Computed values

| Compound | Space group | System | Functional | Remark | Result |
|---|---|---|---|---|---|
| Au<sub>12</sub>Ge (001) | Im-3 | d<sub>slab</sub> = 3.8 Å | HISS | doubtful | electronic DOS in a window of about ±0.2 eV centered on the Fermi energy 0.331 states/eV per atom |
| BaBi3 | Pm-3m | - | TASK | - | electronic DOS in a window of about ±0.2 eV centered on the Fermi energy 0.580 states/eV per atom |
| Rh<sub>8</sub>Sn (001) | I4/mmm | d<sub>slab</sub> = 5.8 Å | r2SCAN+D3(BJ) | doubtful | electronic DOS in a window of about ±0.2 eV centered on the Fermi energy 1.701 states/eV per atom |
| LuB<sub>12</sub> (001) | Fm-3m | d<sub>slab</sub> = 7.4 Å | r2SCAN+rVV10 | - | electronic DOS in a window of about ±0.2 eV centered on the Fermi energy 0.244 states/eV per atom |
| BaLaAu4 | - | (11-20) film, about 7 Å thick (on the ordered crystal's own axes), with Pt for the outermost Au | DFT (r2SCAN) | doubtful | electronic DOS in a window of about ±0.2 eV centered on the Fermi energy 0.363 states/eV per atom |
| TaPt<sub>3</sub>Ni (001) | C2/c | d<sub>slab</sub> = 8.9 Å | HSE12s | - | electronic DOS in a window of about ±0.2 eV centered on the Fermi energy 0.669 states/eV per atom |
| NbMnRuIr (110) | F-43m | d<sub>slab</sub> = 8.7 Å | TM | - | electronic DOS in a window of about ±0.2 eV centered on the Fermi energy 0.729 states/eV per atom; DOS spin polarization near E<sub>F</sub> 22.44 %; highest spin magnetic moment among all atomic sites 3.793 μB |
| Ti4Ga5Sn | P4/m | (110) surface, 4.5 Å film | hybrid DFT (HSE06) | - | electronic DOS in a window of about ±0.2 eV centered on the Fermi energy 0.623 states/eV per atom |
| ScNiSi<sub>3</sub> (100) | Cmmm | d<sub>slab</sub> = 5.7 Å | hybrid DFT (HSE06) | - | electronic DOS in a window of about ±0.2 eV centered on the Fermi energy 0.318 states/eV per atom |
| Y3C | R-3m | (11-20) surface, 5.3 Å film | hybrid DFT (HSE06) | - | electronic DOS in a window of about ±0.2 eV centered on the Fermi energy 0.980 states/eV per atom |
| Zr<sub>4</sub>AuAg | P4/mmm | - | MS-B86bl | - | electronic DOS in a window of about ±0.2 eV centered on the Fermi energy 0.498 states/eV per atom |
| Ta<sub>3</sub>Nb<sub>4</sub>Co<sub>6</sub> (10-11) | R-3m | d<sub>slab</sub> = 8.4 Å | hybrid DFT (HSE06) | - | electronic DOS in a window of about ±0.2 eV centered on the Fermi energy 0.779 states/eV per atom |
| Cr3Pd2 | - | (110) film, about 8 Å thick, with Ta for the outermost Cr | DFT-PBEsol | - | electronic DOS in a window of about ±0.2 eV centered on the Fermi energy 1.122 states/eV per atom; DOS spin polarization near E<sub>F</sub> -4.81 %; highest spin magnetic moment among all atomic sites 0.458 μB |
| ZrNbMn2 | P4/mmm | (110) surface, 6.5 Å film | DFT-PBEsol | - | electronic DOS in a window of about ±0.2 eV centered on the Fermi energy 1.125 states/eV per atom; DOS spin polarization near E<sub>F</sub> -43.07 %; highest spin magnetic moment among all atomic sites 1.986 μB |
| Ra<sub>2</sub>Sn (311) | Fm-3m | d<sub>slab</sub> = 10.2 Å | SCAN+rVV10 | - | electronic DOS in a window of about ±0.2 eV centered on the Fermi energy 0.935 states/eV per atom |
| Pd<sub>2</sub>AuSi<sub>4</sub> (11-20) | R-3m | d<sub>slab</sub> = 9.7 Å | DFT-PBEsol | - | electronic DOS in a window of about ±0.2 eV centered on the Fermi energy 0.364 states/eV per atom |
| Ti2CrCN2 | Immm | - | optB88-vdW | - | electronic DOS in a window of about ±0.2 eV centered on the Fermi energy 0.347 states/eV per atom; DOS spin polarization near E<sub>F</sub> 0.64 %; highest spin magnetic moment among all atomic sites 2.073 μB |
| LaAg<sub>4</sub>Al<sub>2</sub> | - | (100)-oriented film, thickness t ≈ 10 Å (ordered-cell indices), Li substitution at the outermost Ag sites | HSEsol | - | electronic DOS in a window of about ±0.2 eV centered on the Fermi energy 0.439 states/eV per atom |
| Cu<sub>8</sub>Si (100) | I4/mmm | d<sub>slab</sub> = 3.8 Å | HSE12 | - | electronic DOS in a window of about ±0.2 eV centered on the Fermi energy 0.240 states/eV per atom |
| YScMn2CSi2 | Cm | (010) surface, 5.5 Å film | hybrid DFT (HSE06) | - | electronic DOS in a window of about ±0.2 eV centered on the Fermi energy 0.383 states/eV per atom; DOS spin polarization near E<sub>F</sub> 10.50 %; highest spin magnetic moment among all atomic sites 3.294 μB |
| Ca<sub>3</sub>Pd<sub>2</sub>Au | Cmmm | - | hybrid DFT (HSE06) | - | electronic DOS in a window of about ±0.2 eV centered on the Fermi energy 0.257 states/eV per atom |
| Y<sub>2</sub>PdSe (11-20) | R-3m | d<sub>slab</sub> = 7.9 Å | DFT-PBEsol | - | electronic DOS in a window of about ±0.2 eV centered on the Fermi energy 0.413 states/eV per atom |
| Co<sub>2</sub>ZnSi (110) | Fm-3m | d<sub>slab</sub> = 3.9 Å | DFT (r2SCAN) | - | electronic DOS in a window of about ±0.2 eV centered on the Fermi energy 1.124 states/eV per atom |
| SrAgZn<sub>2</sub>In (100) | Imm2 | d<sub>slab</sub> = 6.5 Å | HISS | - | electronic DOS in a window of about ±0.2 eV centered on the Fermi energy 0.415 states/eV per atom |
| LaRu2Sb2 | I4/mmm | (101) surface, 4.1 Å film | N12 | - | electronic DOS in a window of about ±0.2 eV centered on the Fermi energy 1.222 states/eV per atom |
| ZrTiCu | P4/nmm | - | HISS | - | electronic DOS in a window of about ±0.2 eV centered on the Fermi energy 0.384 states/eV per atom |
| ScHfTe<sub>4</sub> | P2/m | two-dimensional structure, 3 layers thick | rMS-RPBEl | - | electronic DOS in a window of about ±0.2 eV centered on the Fermi energy 0.346 states/eV per atom |
| AgCuNiSn (10-10) | R-3m | d<sub>slab</sub> = 5.0 Å | hybrid DFT (HSE06) | - | electronic DOS in a window of about ±0.2 eV centered on the Fermi energy 0.444 states/eV per atom |
| Y<sub>5</sub>InTe<sub>4</sub> | - | (001)-oriented film, thickness t ≈ 9 Å (ordered-cell indices), Tl substitution at the outermost In sites | hybrid DFT (HSE06) | - | electronic DOS in a window of about ±0.2 eV centered on the Fermi energy 0.319 states/eV per atom |
| La<sub>3</sub>Cu<sub>2</sub>Sn<sub>2</sub> (100) | Immm | d<sub>slab</sub> = 4.4 Å | hybrid DFT (HSE06) | - | electronic DOS in a window of about ±0.2 eV centered on the Fermi energy 0.479 states/eV per atom; DOS spin polarization near E<sub>F</sub> 43.21 %; highest spin magnetic moment among all atomic sites 0.083 μB |
| ordered W<sub>0.75</sub>Mo<sub>0.25</sub>N (110) | Pmn2<sub>1</sub> | d<sub>slab</sub> = 8.1 Å | DFT-PBEsol | - | electronic DOS in a window of about ±0.2 eV centered on the Fermi energy 0.684 states/eV per atom |
| Ir<sub>3</sub>Al<sub>4</sub> | R-3m | - | DFT (r2SCAN) | - | electronic DOS in a window of about ±0.2 eV centered on the Fermi energy 0.405 states/eV per atom |